HSE06 on r2SCAN+rVV10 geometries run on polar orthorhombic (Pca21) HfO2, clamped to the polar phase's (101) plane at +2% biaxial strain, in its own lowest orientation (remark: not checked against measurements) finished: HOMO energy relative to the polar Pca2_1 film, anion-aligned = 0.00 eV, CBO with respect to the polar Pca21 film, aligned at the anions = 0.00 eV
scalar-relativistic ωB97M-V run on pair of neutral Au and Tl atoms in vacuum, lowest electronic state found, relative to the separated-atom limit (remark: not checked against measurements) finished: interaction energy at a separation of 1 Å = 391.9 eV, interaction energy at a separation of 1.1 Å = 252.7 eV
DFT-HSE06 run on beta-Si3N4 [P63/m], B on Si's site next to P on Si's site, charge +1, spin 1/2, about C1 symmetry, nucleus: Si with 4 N at 1.71 to 1.82 Å, 1.82 Å from the atom with the most spin finished: integrated spin magnetization in the atom's Voronoi volume = 0.000 electrons, local s-channel spin population (PAW-sphere projection) = -0.003 electrons, spin-up minus spin-down p occupation in the atom's PAW sphere = -0.007 electrons, d-orbital spin population in the atom's PAW sphere = 0.005 electrons
transition-state theory with Eckart tunneling on PW6B95-D3(BJ)//ωB97X-D3(BJ) run on the gas-phase insertion SiH(CH3)3 + SiH2 → CH3SiH2SiH(CH3)CH3 (remark: the same calculation in ωB97M-V missed its lab check on rates; may be far slower at low pressure) finished: log10 k_HPL at 100 °C (k in cm³/molecule/s) = -18.2, log10 k_HPL at 200 °C (k in cm³/molecule/s) = -17.3, log10 k_HPL at 300 °C (k in cm³/molecule/s) = -16.7, log10 k_HPL at 400 °C (k in cm³/molecule/s) = -16.2